DFT-HSE06 gives Pd₆Ge₂As (101̄0) [P6̄2m] (17.8 Å film) a computed band gap of 0.00 eV. r²SCAN+rVV10 gives MnFe₂PdNi₂ (110) [P4/mmm] (5.5 Å film) a computed band gap of 0.00 eV. DFT-HSE06 predicts that Ag2Al [P4/nmm] has a computed band gap of 0.00 eV. DFT-PBEsol gives ordered K₀.₆Na₀.₄I (010) [Immm] (13.7 Å film) a computed band gap of 3.83 eV. DFT-PBEsol predicts that TaNb2Cd2 [I4/mmm] has a computed band gap of 0.00 eV. HSE12 gives MgZnNa₄Si₂Se₈ [Amm2] a computed band gap of 2.50 eV. r²SCAN+rVV10 predicts that the (110) surface of Mn2FePdNi2 [P4mm] (5.8 Å film) has a computed band gap of 0.00 eV. DFT-PBEsol gives MgPd₆Zn₅ (010) [Cmmm] (6.1 Å film) a computed band gap of 0.00 eV.